Task: estimate the PBEsol on r²SCAN geometries result for Si migration by the vacancy mechanism in NiSi2 (space group Fm-3m) (self-diffusion) (remark: not checked against measurements; an upper bound; activation energies built on it missed their lab check).
Answer: activation energy for migration in three dimensions 1.24 eV

Q: What does HSE06 ΔSCF on r²SCAN+rVV10 geometries give for a surface O atom (bonded to 2 Zr, and to S of the adsorbate; 0.2 Å above the adsorbate-free surface's top heavy atom) beside reacted SOCl2 (split into ClOS (on O and Zr) and Cl (on Zr)) on ZrO₂(1̄11) (monoclinic, clean surface) (coverage 0.75 per nm²) (remark: its lab check passed, but had no case like this; other products may be lower)?
A: The BE(O 1s) relative to E_vac of the surface prior to adsorption (single-line experimental calibration) is 537.84 eV and the O 1s chemical shift referenced to the substrate's own O 1s line is 2.67 eV.

Task: estimate the transition-state theory with Eckart tunneling on ωB97M-V//ωB97X-D3(BJ) result for the protonolysis reaction In(CH₃)₃ + (CH₃)₂NNH₂ → In(CH₃N(CH₃)NH)(CH₃)₂ + CH₄ in the gas phase (remark: this method missed its lab check on rates).
Answer: log10 of the reaction efficiency k/k_coll at 100 °C in the high-pressure limit -14.4, log10 of the reaction efficiency k/k_coll at 200 °C in the high-pressure limit -12.8, log10 of the reaction efficiency k/k_coll at 300 °C in the high-pressure limit -11.7 and log10 of the reaction efficiency k/k_coll at 400 °C in the high-pressure limit -10.9

Task: estimate the RPBE//rev-vdW-DF2 result for the reaction Rh(C2H4)2(acac)* → Rh(C2H4)(acac)* + C2H4* on Rh(111) precovered with 23.5 B per nm² (1.57 nm² cell, acac: acetylacetonate) (remark: the layer has a lower arrangement that the search missed; the surface itself rearranges; the search may have missed a lower arrangement of the layer).
Answer: transition-state energy relative to the gas-phase reactant 0.22 eV

Q: What does HISS give for C_Si–Ti_Si in beta-trisilicon tetranitride (net spin 1 μB at charge -1 and 0 μB at charge -2, in a metastable form at charge -1) (remark: the spin is unsure; this method missed its lab check)?
A: The (1-/2-) defect level above the top of the valence band is 4.78 eV and the (1-/2-) defect level below the bottom of the conduction band is 1.85 eV.

Q: What does ωB97M-V//ωB97X-D3(BJ) give for the reactant complex of the gas-phase oxidative addition NbCp(CO)3 + CH3OH → NbH(CH3O)Cp(CO)3 (singlet) (remark: not checked against measurements)?
A: The relative enthalpy ΔH at 298 K (isolated reactants taken as zero) is -93.0 kJ/mol.

Task: estimate the HSE06 on r²SCAN geometries result for an O atom (bonded to 3 Ga; 3.05 Å from the defect) at interstitial H (charge -1; as a hydroxyl; nearest metals Ga at 2.4 Å, Ga at 2.5 Å, Ga at 2.7 Å, Ga at 2.7 Å and Ga at 2.8 Å) in Ga₂O₃ (amorphous) (remark: such values missed their lab check; a learned potential made the glass; metals trap two of the electrons).
Answer: NQCC C_Q for ¹⁷O 6.07 MHz

Task: estimate the r²SCAN result for Be_Al in luzonite-type Ga₃AlAs₄ (an ordered alloy).
Answer: Bader charge of the Be atom in charge state -1 1.57 e

Q: What does PBEsol on r²SCAN geometries give for Nb_Zr in cubic zirconium(III) nitride (ZrN) (space group Fm3̄m) (rich limits set by the pure elements or spontaneous vacancies, ignoring other compounds) (remark: not checked against measurements)?
A: The Nb impurity formation energy in the Zr-rich limit, referenced to bulk Nb is 1.05 eV and the Nb impurity formation energy in the N-rich limit, referenced to bulk Nb is -1.92 eV.

Q: What does r²SCAN+rVV10 give for an adsorbed Cl atom on an isolated MoS₂ monolayer (2H polytype) with both in-plane lattice constants expanded by 4% (remark: not checked against measurements)?
A: The formation energy for charge state q = 0, with Cl₂ gas as the source is 0.43 eV.

Q: What does rev-vdW-DF2//r²SCAN+rVV10 give for the reaction GeH4(g) + Cl* → GeH3* + HCl(g) (exchange with a surface group; the two bonds swap partners) at a surface Ge atom on Cl-covered Ge(111) (1.25 nm² cell) (remark: not checked against measurements)?
A: The adsorption energy before reaction (negative if bound) is -0.13 eV and the ΔE_rxn from the separated reactants to the separated products is -0.03 eV.

Task: estimate the r²SCAN on HSE06 geometries result for Si on Hf's site next to Si on Hf's site in HfSiO4 (space group I41/amd) (charge +3, spin 3/2, about C1 symmetry, nucleus: O with 1 Si at 1.70 Å and 1 Hf at 2.36 Å, with the most spin).
Answer: ¹⁷O quadrupole coupling constant -13.6 MHz and Voronoi atomic spin population ρ 0.833 electrons

Q: What does ωB97M-V/SMD//B3LYP-D4 with 12 explicit outer waters plus a DLPNO-CCSD(T) correction found without them give for the ligand substitution [Pt(C₂H₈N₂)(H₂O)₂]²⁺ + C₂H₈N₂ ⇄ [Pt(C₂H₈N₂)₂]²⁺ + 2 H₂O in aqueous medium (ligand, in any protonation state: ethylenediamine) (remark: the same calculation in ωB97M-V/SMD missed its lab check; the method's mean absolute error on like measurements is 2.3 log units; a structure keeps a stray imaginary mode)?
A: The common logarithm of the equilibrium binding constant at 25 °C is 26.5.

Task: estimate the PW6B95-D3(BJ)//ωB97X-D3(BJ) result for the Ta(CH₂)(CH₃)₂Cl₂ + H₂O abstraction channel of the gas-phase Ta(CH₃)₃Cl₂ + OH reaction (remark: the same calculation in ωB97M-V missed its lab check on activation energies).
Answer: activation enthalpy ΔH‡ at 298 K for the doublet pathway from isolated reactants -33.6 kJ/mol

Q: What does r²SCAN+rVV10 give for partially Br-exchanged AlN(101̄0) (1.1 OH per nm² replaced by Br), originally with one OH on each top Al and one H on each top N (0.93 nm² cell) (remark: from a provisional projection; the starting surface has a lower form)?
A: The ICOHP(Br-Al), mean for added Br bonded to 1 Al is -6.35 eV and the mean BO(Br–Al) by ICOBI, added Br bonded to 1 Al is 0.82.

Task: estimate the GGA-PBEsol result for diffusion of the Co self-interstitial along the coincidence interface of B20 CoSi(001) with Ta-terminated WC-type TaN(0001) (matched at 8:21 surface cells, rotated by 0°, TaN strained by -0.5% and -1.5%) (remark: the same calculation in r2SCAN missed its lab check; an idealized interface; the defect's lowest form includes an antisite, and might come apart; not relaxed in its magnetic state; the interface was relaxed in a higher electronic state).
Answer: energy change on moving the defect from bulk CoSi to the boundary (negative if energetically favourable) -3.24 eV